When BaMnPF (P4/nmm, No. 129) is calculated with DFT (r2SCAN), the net magnetic moment μ is 0.00 μB/atom.